First-principles data

With hybrid DFT (HSE06), we obtain for SrCaIr2O6 (C2/m) (2 + 2 superlattice) an electronic DOS in a window of about ±0.4 eV centered on the Fermi energy of 0.109 states/eV per atom, a DOS spin polarization near E_F of -93.91 % and a maximum spin magnetic moment on a single atom of 0.567 μ_B. Calculations on tetragonal ordered Ba₂Zn₀.₅Cd₀.₅ (P4/nmm, #129) (2/2 superlattice) with hybrid DFT (HSE06) yield an electronic DOS in a window of about ±0.4 eV centered on the Fermi energy of 0.806 states/eV per atom. With DFT (PBEsol), we obtain for tetragonal Pt₂B (P4/mmm, #123) an electronic DOS in a window of about ±0.4 eV centered on the Fermi energy of 0.284 states/eV per atom, a polycrystalline shear modulus in the Voigt-Reuss-Hill approximation of 87.16 GPa, a modulus of elasticity (Hill average) of 237.0 GPa, an ω_max(Γ) of the simulation cell of 299.4 cm⁻¹ and a VRH Poisson's ratio of 0.360. With DFT (PBEsol), we obtain for ζ-Nb₄C₃ an electronic DOS in a window of about ±0.4 eV centered on the Fermi energy of 0.350 states/eV per atom. Calculations on cubic Cd₆Zr (Fm-3m, #225) with hybrid DFT (HSE06) yield an electronic DOS in a window of about ±0.4 eV centered on the Fermi energy of 0.635 states/eV per atom. With DFT (PBEsol), we obtain for orthorhombic ordered BaCuAs₀.₅Sb₀.₅ (Pmma, #51) an electronic DOS in a window of about ±0.4 eV centered on the Fermi energy of 0.216 states/eV per atom. Calculations on rhombohedral ZrScP₂ (R-3m, #166) with SG4 yield an electronic DOS in a window of about ±0.4 eV centered on the Fermi energy of 0.352 states/eV per atom. Calculations on monoclinic Ir₄WV (P2/m, #10) (1/1 superlattice) with r²SCAN+D3(BJ) yield an electronic DOS in a window of about ±0.4 eV centered on the Fermi energy of 0.864 states/eV per atom. With SOGGA, we obtain for FeNiZn4CdAg (Pmmm) (1 + 1 superlattice) an electronic DOS in a window of about ±0.4 eV centered on the Fermi energy of 0.520 states/eV per atom, a DOS spin polarization near E_F of -30.97 % and a maximum spin magnetic moment on a single atom of 2.387 μ_B. Calculations on tetragonal Ag₂Zn₂FeHf (P-4m2, #115) (2/2 superlattice) with AM05 yield an electronic DOS in a window of about ±0.4 eV centered on the Fermi energy of 0.777 states/eV per atom, a DOS spin polarization near E_F of -62.94 % and a maximum spin magnetic moment on a single atom of 2.368 μ_B. With AM05, we obtain for Mo2CoNi (Pmm2) an electronic DOS in a window of about ±0.4 eV centered on the Fermi energy of 0.889 states/eV per atom. Calculations on Ti3Zn (Pm-3m) with AM05 yield an electronic DOS in a window of about ±0.4 eV centered on the Fermi energy of 1.215 states/eV per atom. With DFT (LDA), we obtain for Ti3Pt (Pm-3m) an electronic DOS in a window of about ±0.4 eV centered on the Fermi energy of 1.572 states/eV per atom. With DFT (r2SCAN), we obtain for tetragonal Al₂IrCo (P4/mmm, #123) (4/4 superlattice) an electronic DOS in a window of about ±0.4 eV centered on the Fermi energy of 0.259 states/eV per atom, a DOS spin polarization near E_F of 31.86 % and a maximum spin magnetic moment on a single atom of 0.526 μ_B. With rSCAN, we obtain for tetragonal ordered Al₀.₅In₀.₅Se (P4/mmm, #123) (1/1 superlattice) an electronic DOS in a window of about ±0.4 eV centered on the Fermi energy of 0.411 states/eV per atom. Calculations on tetragonal RuO₂ (ruthenium dioxide) (P4₂/mnm, #136) with WC yield an electronic DOS in a window of about ±0.4 eV centered on the Fermi energy of 0.696 states/eV per atom, a polycrystalline shear modulus in the Voigt-Reuss-Hill approximation of 92.61 GPa, a modulus of elasticity (Hill average) of 250.9 GPa, a single-crystal elastic constant C11 of 313.2 GPa, a single-crystal elastic constant C12 of 276.9 GPa and a single-crystal elastic constant C13 of 221.6 GPa.